Simulation summary

Crystal & Space group & Case & Theory & Remark & Result \\
\hline
InMe3 adsorbed on GaN(0001), with three Cl for every four top Ga atoms & - & coverage 0.95 × 10¹⁴ cm⁻², molecular state & r²SCAN+rVV10 & partly dissociated, with a bond stretched by over 18%; the slab has an unscreened polarization field; a bond of the surface opens & closest bonding distance of adsorbate In to surface Cl 2.68 angstrom; closest bonding distance of adsorbate C to surface Ga 1.98 angstrom; largest adsorption-induced change in In-C bond length 0.440 angstrom \\
sublimation Mg4(OiPr)4(Me)4(s) → Mg4(OiPr)4(Me)4(g) & - & molecular crystal in the P2/c structure, primitive cell of 2 formula units & rev-vdW-DF2 & this method missed its lab check on differences between like compounds; this functional's sublimation energies depend on the pseudopotentials & electronic sublimation energy (no vibrational corrections) 138.1 kJ mol⁻¹; solid-to-gas enthalpy change at 298 K 135.6 kJ mol⁻¹; cohesive energy of the crystal relative to unrelaxed molecules 147.2 kJ mol⁻¹; conformational energy change from the in-crystal to the relaxed gas-phase geometry -9.1 kJ mol⁻¹ \\
zinc-blende SiGe & F-43m & Fe on Si's site, an ordered alloy, charge -1, spin 5/2, about Td symmetry, nucleus: Si with 4 Ge at 2.39 to 2.40 Å, 3.93 Å from the atom with the most spin, mean of 12 alike & HSE06 & the ground state is unsure & site spin magnetisation (Voronoi-cell integration) 0.028 electrons; s-projected spin magnetization within the atom's PAW sphere 0.002 electrons; p-projected spin magnetization within the atom's PAW sphere 0.008 electrons; d-orbital spin population in the atom's PAW sphere 0.002 electrons \\
extra O atom at an interstitial site near the amorphous Al$_{2}$O$_{3}$/amorphous InGaZnO$_{4}$ interface & - & 3.0 Å into the amorphous InGaZnO4 from interface 2, bonded to 1 In + 1 O + 1 Zn at charge 0, bonded to 1 Al + 2 In + 1 Zn at charge -2, Fermi level at the VBM of amorphous InGaZnO4, against O2 molecules & HSE06 & one site in one model; not checked against measurements & formation energy for a defect charge of 0 1.08 eV \\
HCO adsorbed on N(CH$_{3}$)$_{2}$-precovered Mo(321) with 3.6 N(CH$_{3}$)$_{2}$ per nm² & - & cell cross-section 1.11 nm^2 & RPBE//rev-vdW-DF2 & the same calculation in rev-vdW-DF2 missed its lab check on clean surfaces & energy of formation from CH$_{4}$(g), H$_{2}$O(g) and H$_{2}$(g) 1.29 eV; ΔΔE_ads vs. clean surface (positive = weaker binding) 0.41 eV \\
Ti2N & P42/mnm & B trapped at a vacancy of N & r²SCAN+rVV10 on rescaled r²SCAN geometries & not checked against measurements & log₁₀(N$_{vac}$/N$_{host}$) for a trapped B fraction of 0.5 at T = 100 °C -25.9; log₁₀(N$_{vac}$/N$_{host}$) for a trapped B fraction of 0.5 at T = 400 °C -14.1; log₁₀(N$_{vac}$/N$_{host}$) for a trapped B fraction of 0.5 at T = 800 °C -8.6 \\
Σ9 (221) symmetric tilt boundary about [1$\bar{1}$0] in fcc Cu, with Te on a Cu site & - & 1 Te atom per 0.39 nm² of GB, loaded normal to the GB at 0 K, lateral dimensions fixed, 80-site bicrystal, minimum width 5.1 Å, GB spacing 12 Å, strain relative to the clean bicrystal length, tension positive & r2SCAN & a rearranged structure's, as it has already given way in part & normal component of stress at 15% extension 9.1 GPa; normal component of stress at 18% extension 10.3 GPa; normal component of stress at 18.75% extension 10.4 GPa \\
near-interface H interstitial in the o-HfO$_{2}$(100)/a-Al$_{2}$O$_{3}$ stack & - & 1.5 Å into the orthorhombic HfO2 from interface 1, bonded to 1 Hf + 1 O at charge +1, bonded to 2 Hf at charge -1 & r2SCAN & one site in one model; shallow levels aren't counted & stable charge state with the Fermi level at the VBM of orthorhombic HfO$_{2}$ 1 e; stable charge state with the Fermi level at the CBM of orthorhombic HfO$_{2}$ -1 e \\
elementary step CH$_{3}$OH(ad) → CH$_{3}$(ad) + OH(ad) on HfSi(210) terminated by Si atoms (axis order b < c < a) & - & - & RPBE//rev-vdW-DF2 & not checked against measurements & reaction energy relative to isolated adsorbed species, without coadsorbate interactions -0.60 eV \\
CoSi (cobalt monosilicide) & P2$_{1}$3 & freestanding 0.76-nm-thick (111)-oriented thin film, asymmetric 12-layer slab, Co-terminated top cut 0.71 Å above the underlying Si layer, ordered F adlayer of 3 atoms nm⁻² on top & PBEsol on rescaled r²SCAN geometries & not checked against measurements & E$_{ads}$ per F atom (vs. ½ F$_{2}$, negative = exothermic, ZPE excluded) -3.56 eV \\
perovskite BaZrO3 with 1 In for Zr and 1 interstitial H in 8 formula units & - & lowest arrangement found, stress-free, space group Pm, pseudocubic axes a ≤ b ≤ c, single domain at 0 K and fixed strain & PBEsol & the same calculation in r2SCAN+rVV10 missed its lab check & average static dielectric constant 46.5; static ε$_{r}$ (E ∥ a) 43.0; static ε$_{r}$ along b 54.6; static ε$_{r}$ along c 41.8 \\
C_Si near the interface of SiO$_{2}$ with the polar (0001) and (000-1) faces of 4H-SiC & - & interface 1, 4H-SiC (0001) (Si face)/amorphous SiO$_{2}$, d = 2.1 Å into the SiO$_{2}$, site bonded to 4 O atoms & HSE06 & one site in one model; one charge is only metastable; includes a wider rearrangement of the stack; this method missed its lab check; includes rebonding & ε$_{vert}$(+1 → 0) − E$_{VBM}$ of 4H-SiC 1.31 eV; reorganization energy in the final charge state, q = +1 → 0 2.68 eV; 1D configuration coordinate offset ΔQ, charge states +1/0 17.3 amu^½ Å \\
hydrogenated amorphous silicon carbonitride (SiCN:H) with 21% H (modelled as Si46N32C26H28) & - & reaction Si-H + HCl → Si-Cl + H2 of one molecule with one Si-H bond, at one 1.49 Å bond picked for a low transition state, with the attacked Si bonded to 1 H and 3 C, and the leaving H to 1 Si & PBE0-D3(BJ) on r²SCAN+rVV10 geometries & not checked against measurements; the glass is a bond-switching model; this glass's gap and easiest reactions may be those of defects & energy of the pre-reaction complex relative to the gas-phase molecule and the bare glass -0.31 eV \\
diamond-cubic germanium & - & $\mathrm{C_{i}}$, at the measured lattice, charge +1, spin 1/2, about C2v symmetry, nucleus: Ge with 1 C at 1.86 Å and 2 Ge at 2.39 Å, 1.86 Å from the atom with the most spin & HSE06 & - & site spin magnetisation (Voronoi-cell integration) -0.006 electrons; s-projected spin magnetization within the atom's PAW sphere -0.005 electrons; p-projected spin magnetization within the atom's PAW sphere -0.019 electrons; d-orbital spin population in the atom's PAW sphere 0.016 electrons \\
intermediate in the aqueous cleavage of the Si-O bond of Si(CH3)(OH)2-OSiH3 (a cluster model of a low-k organosilicate) by acid hydrolysis with H3O⁺ & - & no further explicit waters, etchant at 1 mol/L, associative path; at this point: adduct & B3LYP-D4/C-PCM & - & interatomic distance r(Si-O) for the bond to the departing group 1.952 angstrom \\
oxygen vacancy near the HfO$_{2}$/GaAs(110) interface & - & 0.8 Å into the amorphous HfO2 from interface 1, the upper (110) face of GaAs against HfO2, at a site bonded to 1 Ga + 2 Hf & TASK & one site in one model; not converged with the cell's size; the same calculation in HSE06 missed its lab check & effective Hubbard correlation energy U of the defect at charge 0 1.47 eV; effective Hubbard correlation energy U of the defect at charge -1 0.06 eV \\
zircon-type hafnium orthosilicate & - & ($\mathrm{F_{O}}$ + $\mathrm{V_{Si}}$) complex, charge -3, atom: O with 2 Hf at 1.92 to 1.97 Å, 1.8 Å from the defect & PBEsol ΔSCF on r²SCAN geometries & such values missed their lab check & O 1s BE shift vs. pristine crystal -3.02 eV \\
NiSi$_{2}$ (nickel disilicide) & Fm$\bar{3}$m & oxygen trapped by the silicon vacancy, O neighboring 1 Si and 2 Ni, vacancy creation included, reference states: O$_{2}$(g) for added O, elemental silicon for removed Si & r2SCAN & not checked against measurements & E$_{sol}$ (no ZPE) -1.00 eV; zero-point-corrected energy of solution ΔE$_{sol}$ -0.97 eV \\
substitutional Zr on the B site (Zr_B) in freestanding monolayer h-BN & - & - & rev-vdW-DF2 & depends on the cell's size; a lower bound, as the guest's own compounds aren't counted; not checked against measurements & defect formation energy in the neutral charge state, B-rich limit, hcp Zr reference 4.15 eV; defect formation energy in the neutral charge state, N-rich limit, hcp Zr reference 1.60 eV \\
Hf$_{0.75}$Zr$_{0.25}$O$_{2}$ + 6.25 at.% Sc (cation basis), orthorhombic Pbca, antipolar, with 1.56% of O sites empty to balance the dopant charge & - & fully relaxed, single Hf$_{23}$Zr$_{7}$Sc$_{2}$O$_{63}$ SQS & r²SCAN+rVV10 & not checked against measurements & relative energy with respect to the ferroelectric Pca2_1 phase -16.1 meV per formula unit \\
beta-silicon nitride & - & $\mathrm{Nb_{Si}}$, charge 0, spin 1/2, about Cs symmetry, nucleus: Si with 4 N at 1.70 to 1.73 Å, 3.2 Å from the atom with the most spin & r²SCAN on HSE06 geometries & the isotropic part lacks core polarization & isotropic hyperfine interaction with the ²⁹Si nucleus -30.8 MHz; ²⁹Si anisotropic hyperfine parameter b (with A∥ = a + 2b) -2.04 MHz \\
a Ga vacancy with added H near the interface of SiO2 on the polar faces of GaN & - & 3.3 Å into the GaN from interface 1, the Ga face, (0001), of GaN against SiO2 & HSE06 & one site in one model; this method missed its lab check & thermodynamic charge transition level ε(0/-1) referenced to the GaN valence band maximum 1.06 eV; thermodynamic charge transition level ε(-1/-2) referenced to the GaN valence band maximum 1.53 eV \\
monoclinic HfO2 & P21/c & interstitial W, net spin 0 μB at charge +2 and 1 μB at charge +1 & DD-r²SCAN & a lower electronic state was found; such values missed their lab check & vertical emission energy for radiative electron capture at charge state +2 0.80 eV; Franck-Condon photoionization energy for electron release from charge +1 3.57 eV \\
HfC & Fm-3m & neutral Hf vacancy, rich limits set by the pure elements or spontaneous vacancies, ignoring other compounds & optB86b-vdW on r²SCAN geometries & not checked against measurements; the vacancy reconstructs & formation energy in the Hf-rich limit 8.36 eV; formation energy in the C-rich limit 6.94 eV \\